Relaxed structures from a DFT study of the aqueous cleavage of the Si-N bond of Si(CH2SiH3)(OH)2-NHSiH3 (a cluster model of SiCN) by H2F3⁻; 3 further explicit waters

They can include metastable forms and fragments. Learned potentials proposed many of the starting structures.

The reactants' complex (1 C, 3 F, 19 H, 1 N, 5 O and 3 Si atoms, charge -1, singlet), relaxed in B3LYP-D4 in a continuum of water:
32
pbc="F F F"
O -1.047 -0.74 0.928
Si 0.313 0.16 0.922
O 1.66 -0.668 1.263
C 0.113 1.644 1.981
Si -0.324 1.338 3.785
N 0.526 0.7 -0.834
Si 1.348 2.273 -1.229
F 1.858 -2.816 -0.004
F -0.94 -1.89 -2.925
F -1.65 0.25 -2.534
O 1.734 -1.411 -2.219
O -0.743 -2.992 -0.394
O -3.306 0.417 -0.355
H -1.017 -1.628 0.446
H 1.801 -1.564 0.789
H 1.051 2.227 1.962
H -0.678 2.282 1.55
H 0.693 0.471 4.431
H -0.377 2.628 4.516
H -1.648 0.676 3.896
H 1.063 -0.07 -1.332
H 0.428 3.353 -0.83
H 2.603 2.297 -0.453
H 1.594 2.259 -2.683
H 0.877 -1.682 -2.607
H -0.394 0.674 -1.332
H 1.859 -2.02 -1.444
H -1.305 -0.844 -2.747
H -0.855 -2.697 -1.322
H 0.242 -3.053 -0.267
H -2.831 0.398 -1.212
H -2.646 0.028 0.253

The products' complex (1 C, 3 F, 19 H, 1 N, 5 O and 3 Si atoms, charge -1, singlet), relaxed in B3LYP-D4 in a continuum of water:
32
pbc="F F F"
O -0.42 -0.256 -1.444
Si -1.123 -1.48 -0.627
O -0.297 -1.942 0.692
C -1.406 -2.93 -1.724
Si 0.1 -3.699 -2.536
N -1.226 1.77 1.805
Si -0.863 3.231 2.814
F 0.471 -0.161 2.304
F -2.565 -0.904 -0.121
F -0.855 2.105 -0.788
O 1.549 3.124 -0.212
O 2.354 -0.352 -1.536
O 2.57 0.803 1.006
H -0.602 0.719 -1.187
H 0.66 2.792 -0.48
H -1.911 -3.716 -1.135
H -2.103 -2.628 -2.525
H 1.074 -4.167 -1.516
H 0.786 -2.719 -3.417
H -0.3 -4.866 -3.364
H -1.112 1.946 0.76
H -1.585 4.368 2.211
H -1.347 2.932 4.176
H 0.599 3.409 2.772
H 2.598 -1.286 -1.625
H 0.023 -1.245 1.354
H -2.185 1.426 1.941
H 1.944 2.361 0.267
H 1.803 0.432 1.512
H 1.369 -0.344 -1.571
H 2.565 0.316 0.152
H -0.565 0.962 2.042

An intermediate (1 C, 3 F, 19 H, 1 N, 5 O and 3 Si atoms, charge -1, singlet), relaxed in B3LYP-D4 in a continuum of water:
32
pbc="F F F"
O 1.715 -0.497 -0.806
Si 0.903 0.709 0.036
O -0.742 0.87 -0.192
C 1.718 1.677 1.414
Si 0.56 2.879 2.262
N 0.502 -0.854 1.386
Si 1.827 -2.023 1.687
F 1.223 1.885 -1.15
F -2.35 -2.437 -1.382
F -2.251 -1.206 0.537
O 0.315 -2.635 -2.07
O -2.857 -0.694 -3.466
O -1.825 1.74 -2.532
H 2.191 -0.172 -1.586
H -1.352 0.174 0.141
H 2.544 2.27 0.986
H 2.152 1.034 2.195
H -0.031 3.838 1.292
H -0.554 2.156 2.931
H 1.276 3.666 3.301
H -0.341 -1.351 1.06
H 1.59 -2.654 3.008
H 1.797 -3.05 0.631
H 3.11 -1.294 1.72
H 0.202 -0.423 2.268
H -2.319 -1.83 -0.417
H -0.628 -2.563 -1.819
H 0.761 -1.904 -1.596
H -2.689 -1.318 -2.73
H -2.508 0.168 -3.144
H -2.529 2.361 -2.292
H -1.412 1.479 -1.671
